Computed values

crystal & space group & case & theory & remark & effective mass of electrons [m₀] \\
\hline
YAuO2 & P63/mmc & +1.5% uniaxial strain along [11-20] & PBEsol & - & 0.42 \\
O2 Pt1 & - & two-dimensional (2D) nanosheet, at the lattice parameters of SnO$_2$ & PBEsol & doubtful & 2.47 \\
C2 N2 S3 & Pnma, #62 & external pressure of 2 GPa & rVV10 & - & 0.71 \\
O12 W1 Y6 & R$\bar{3}$, #148 & [0001] axis strained uniaxially by +2% & r2SCAN & doubtful & 5.85 \\
C5H4Br2OS2 & C2/c & - & optB88-vdW & - & 2.43 \\
Cs1 Na2 O1 Se3 Ta1 & Cm, #8 & - & LAK & - & 1.33 \\
Rb2AgCuTe2 & P-6m2 & on the lattice of K2AgCuTe2 & PBEsol+D3(BJ)+SOC & - & 0.07 \\
Sc2 Se2 Te1 & R3m, #160 & - & rVV10 & - & 0.50 \\
SrClI & C2/m & on the lattice of CaClI & rev-vdW-DF2 & - & 0.63 \\
Cd3MnS3Se & Amm2 & - & HSE06 & - & 0.16 \\
C6H4S4 & P21/c & at 4.5 GPa & mTASK & - & 0.91 \\
As2 Te1 Zn1 & R3m, #160 & - & rev-vdW-DF2 & - & 0.20 \\